Calculated properties

compound	case	method	remark	log10 of the equilibrium fractional coverage by the intact molecule at 250 °C, ignoring reactions
amorphous HfO2 with 6.7 OH per nm², carrying the product of O-H* + MoOF4 → O-MoOF3* + HF	H2 adsorbed, 1.19 nm² cell, gas at 10 Pa	transition-state theory on ωB97M-V//r2SCAN+rVV10	not checked against measurements; one patch of a glass that a learned potential made; the precursor's own reaction is doubtful	-7.8